DFT results

r²SCAN run on non-crystalline InGaZnO₄ formed by cooling at 270 kelvin per picosecond, O atom (bonded to 1 In and 2 Ga; 3.64 Å from the defect) at an O vacancy holding two H (charge +2; as one H on metal and a hydroxyl; the missing O was bonded to 3 Zn; nearest metals Zn at 1.8 Å, Zn at 2.2 Å, Zn at 2.5 Å, Zn at 3.2 Å and In at 3.7 Å) (remark: not checked against measurements; a learned potential made the glass; without the cell's charged background, about 0.2 eV higher per unit of positive charge; with the core hole its sign may differ) finished: O 1s XPS binding energy shift (initial-state approximation) referenced to the mean of all O sites in the defect-free film = -0.20 eV, initial-state O 1s core-level binding energy shift relative to the same atom in the defect-free structure = 0.13 eV
r²SCAN run on amorphous GaZnO_x (Ga/Zn = 1/1), Ga atom (with a share of the trapped electrons; neighbours O at 1.86, 1.87 and 2.01 Å; nearest metal Ga at 2.38 Å; 4.33 Å from the defect) at an O vacancy holding one H (charge -1; as H on metal; the missing O was bonded to 3 Ga; nearest metals Ga at 1.8 Å, Ga at 1.9 Å, Ga at 2.3 Å, Zn at 3.1 Å and Zn at 3.2 Å) (remark: not checked against measurements; a learned potential made the glass; metals trap two of the electrons, and in HSE06 such forms are almost never as stable as charge +1; without the cell's charged background, about 0.2 eV higher per unit of positive charge; with the core hole its sign may differ) finished: Ga 1s XPS binding energy shift (initial-state approximation) referenced to the mean of all Ga sites in the defect-free film = -0.03 eV, initial-state Ga 1s core-level binding energy shift relative to the same atom in the defect-free structure = -0.39 eV